DFT results

Pt₃CuAl₆(112̄0) surface (#156), 8.4 Å slab
functional: PET-OMAD-S (machine-learned potential)
surface energy: 1.40 J/m²

YInSe3 (P21/m), (010) surface, 14.5 Å film
functional: PET-OMat-S (machine-learned potential)
remark: doubtful: the cells may differ in a second way, such as a distortion that only some of them made, so their differences needn't come from the stated change
surface energy: 0.43 J/m²

Ag₄Zn₅(1 0 0) surface (#139), 16.5 Å slab
functional: PET-OMat-S (machine-learned potential)
surface energy: 0.83 J/m²

Ba2ZnNAs (P21/m), (010) surface, 8.3 Å film
functional: BEEF-vdW
remark: doubtful: it includes the strain energy of another functional's geometry
surface energy: 0.71 J/m²